Computed values

When monoclinic H$_2$F$_5$Cl (space group Cm) is calculated with BSE on r2SCAN, the energy of the first Cl K-edge peak below the conduction band minimum (BSE) is 7.6 eV.